PBEsol on r²SCAN+rVV10 geometries predicts that a ferroelectric o-phase (Pca21) Hf₀.₅Zr₀.₅O₂ (001) layer between two grounded W (110) contacts (8 cation planes thick, ordered alloy, bcc W strained to fit the film, abrupt single-domain model, polarization counted from cubic fluorite, with Y in place of all the outermost cations and 1/2 O removed for each outermost cation at its top interface, polarized toward the top interface) (remark: not checked against measurements) has a top-interface CBO shift from the stoichiometric-interface value of -0.87 eV.